At the AM05 level, a neutral Ge vacancy (site 2 of 2) in Zr2Ge [P31m] (27-atom cell) shows a DOS near E$_F$ (about ±0.4 eV) of 0.829 states/eV per atom.
At the HSE level, Y$_2$PtN$_2$ [No. 139] shows a DOS near E$_F$ (about ±0.4 eV) of 0.046 states/eV per atom.
According to HSE, a substitutional Mo impurity at the vanadium site in gamma-VH$_2$ (1 in 16) has a DOS near E$_F$ (about ±0.4 eV) of 0.397 states/eV per atom.
According to mBEEF, a substitutional Ga impurity at the Zn site in Ta$_4$ZnC$_2$P [No. 187] (1 in 4) has a DOS near E$_F$ (about ±0.4 eV) of 0.317 states/eV per atom.